Calculated properties

At the optB88-vdW level, CaAuAgIn(110) surface [F-43m, #216] (7.3-Å-thick slab) (remark: doubtful) shows a DOS near EF (about ±0.2 eV) of 0.354 states/eV per atom.

According to HSE06, a neutral As vacancy (site 2 of 2) in Sn4As3S [Cmmm] (32-atom cell) has a DOS near EF (about ±0.4 eV) of 0.329 states/eV per atom.